At the GGA-PBEsol level, germanium carbide (Cm) (+1.2% [010] uniaxial strain) shows a mean atomic volume of 12.4 Å^3/atom.
According to MACE-MPA-0 (machine-learned potential), Ga₂CS (R3m) (-2% [0001] uniaxial strain) has a mean atomic volume of 15.7 Å^3/atom.
According to GGA-PBEsol, CrMnPGe (P3m1) (remark: not the ground state) has a mean atomic volume of 12.3 Å^3/atom.
According to GGA-PBEsol, Cd₂SSe (P3m1) (in the Hg₂SSe lattice) has an average nearest-neighbor distance of 2.573 Å and an avg. NN distance at the Cd site (4 neighbors) of 2.601 Å.